{"formula": "hexagonal Nb₄SnC₃", "sg": "P6₃/mmc", "xc": "TM", "density of states within about 0.4 eV of the Fermi energy [states/eV per atom]": 0.420}